Computed values

RbWF6 [P-1] was studied in r²SCAN+U, where its per-atom electron population of the occupied Rb(4p) states equals 6.0, its band center ε_4p − E_VBM of occupied Rb states equals -9.50 eV, its per-atom electron population of the occupied W(5d) states equals 2.9, its band center ε_5d − E_VBM of occupied W states equals -5.85 eV, its per-atom electron population of the occupied F(2p) states equals 5.5 and its band center ε_2p − E_VBM of occupied F states equals -5.08 eV.
Measurements on TeO2 (P41212) find a shear modulus of 19 GPa (paratellurite, 298 K, isotropic average), a Young's modulus of 45 GPa, a Poisson's ratio of 0.303 (tetragonal, 293 K, Hill average from single-crystal constants, ultrasonic pulse), a density of 5.99 g/cm³ (tetragonal, 298 K, X-ray density) and a bulk modulus of 46 GPa. α-TeO2 was studied in r2SCAN, where its rigidity modulus equals 20.3 GPa, its Young's modulus E equals 52.1 GPa, its Poisson's ratio σ equals 0.28, its crystallographic density D_x equals 5.86 g/cm³, its bulk modulus −V(∂P/∂V) equals 39.8 GPa and its universal elastic anisotropy index equals 9.4.
Within r2SCAN, Hf4Pd15Au [P4/mmm] is found to have a per-atom electron population of the occupied Hf(5d) states of 2.7, a centre of gravity of the occupied Hf 5d states with respect to the Fermi energy of -3.40 eV, a per-atom electron population of the occupied Pd(4d) states of 9.3, a centre of gravity of the occupied Pd 4d states with respect to the Fermi energy of -3.16 eV, a per-atom electron population of the occupied Au(5d) states of 9.7 and a centre of gravity of the occupied Au 5d states with respect to the Fermi energy of -3.89 eV.
Y2Co2Te [P6_3/mmc] was studied in r2SCAN, where its ρ × λ (worst axis) equals 773 ×10⁻¹⁶ Ω m².
Sc2CoPt3Si4 [P-4m2] was studied in r2SCAN, where its formation energy equals -0.96 eV per atom.
Ti6MnTe2 [P-62m] was studied in r2SCAN, where its stiffness matrix element C11 equals 193 GPa, its stiffness matrix element C12 equals 109 GPa, its stiffness matrix element C13 equals 74.9 GPa, its stiffness matrix element C33 equals 144 GPa and its stiffness matrix element C44 equals 72.2 GPa.
Within r²SCAN+rVV10, FrP7 [Pbcm] is found to have a ⟨q_Bader⟩(Fr) of 0.82 e and a ⟨q_Bader⟩(P) of -0.12 e.
Within r2SCAN, FeOs2Be3 [P6_3/mmc] is found to have a ⟨q_Bader⟩(Fe) of -1.38 e, a ⟨q_Bader⟩(Os) of -1.51 e and a ⟨q_Bader⟩(Be) of 1.56 e.
Within r²SCAN+rVV10, ordered Cs0.5Rb0.5Br [P4/mmm] is found to have an electron band mass of 0.39 m_0.
NbV2Se6 [C2/m] was studied in r²SCAN+rVV10, where its magnetization M equals 0.32 μB/atom.
Y2PtGe2 [C2/m] was studied in r2SCAN, where its incompressibility equals 103 GPa.
Within r2SCAN, SrIrSb [Pnma] is found to have a density of states at the Fermi level of 0.53 per eV per atom.